formula & symmetry & system & experiment & functional & remark & result \\
\hline
sodium thioarsenite & P2₁3, no. 198 & arsenic-on-sodium antisite (AsNa), Wyckoff position 4a (0.31, 0.31, 0.31) & - & r2SCAN with HSE06 band edges & further charges may be stable & zero-phonon energy for electron capture at a centre of charge +2 1.97 eV; structural relaxation energy after a defect of charge +2 captures an electron 0.96 eV; average phonon energy for electron capture in charge state +2 16 meV; lower limit of the Huang-Rhys parameter for electron capture at q = +2 61.4; classical NMP barrier (e⁻ capture, initial charge state +2) 0.27 eV; luminescence peak if a centre of charge +2 captures an electron radiatively 1.01 eV \\
GeAsP & P1, no. 1 & - & - & r2SCAN+rVV10 & - & energy per unit area required to peel a layer from the bulk 26.3 meV/Å²; exfoliation energy 111 meV atom⁻¹; vacuum level shift ΔE_vac across the layer 0.44 eV; layer thickness z_max − z_min from atomic coordinates 3.21 angstrom \\
molybdenum dinitride & P6̄m2, no. 187 & - & - & r²SCAN & - & ΔE_hull 41 meV atom⁻¹; E_coh 5.47 eV per atom; mass per unit volume 7.26 g cm⁻³ \\
AgP₁₅ & P1̄, no. 2 & self-localized hole & - & r2SCAN+rVV10 & no self-trapped carrier was found & self-trapping energy 0.00 eV \\
Mg₃ZnO₄ & Pmmm, no. 47 & aluminum replacing magnesium (AlMg), Wyckoff site 1a, (x, y, z) = (0, 0, 0), atomic chemical potentials minimizing the defect formation energy & - & r2SCAN with HSE06 band edges & - & formation energy in the +1 charge state with the Fermi level at the valence band maximum -2.35 eV; formation energy in the 0 charge state with the Fermi level at the valence band maximum 2.50 eV \\
WZ indium(III) arsenide (213̄0) & - & InAs termination above InAs, from the bulk band edges & InAs (F-43m): ionisation energy = 5.31 eV (photothreshold) & HSE06 & - & E_vac − E_VBM 5.2 eV \\
SnIrS (100) & P2₁/c, no. 14 & S termination above Ir & - & r²SCAN & - & outward relaxation of surface S atoms relative to the slab center -0.15 angstrom \\
diindium tritelluride (010) & Imm2, no. 44 & In termination above Te & - & r2SCAN+rVV10 & - & outward relaxation of surface In atoms relative to the slab center -0.41 angstrom \\